Calculated properties

r2SCAN gives TaAsO5 (P4/nmm, tetragonal) a minimum optical phonon frequency ω_min at the Γ point (imaginary modes negative) of -75.49 cm⁻¹, a direction-averaged optical dielectric constant of 3.967, a direction-averaged n(0) of 1.992 and a birefringence (ne − no) of 0.034.